C2 Ge1 Si1 (Pmm2, orthorhombic) / DFT (LDA) (remark: doubtful: it includes the strain energy of another functional's geometry) / relative energy taking the P-6m2 atomic ordering with 0% unlike-species pairs as zero -31.97 meV/atom
Se1 Te1 W1 (P-6m2, hexagonal), P-6m2 site ordering, fraction of unlike pairs = 7% / DFT-r2SCAN (remark: doubtful: it includes the strain energy of another functional's geometry) / relative energy taking the P-6m2 atomic ordering with 0% unlike-species pairs as zero -0.570 meV/atom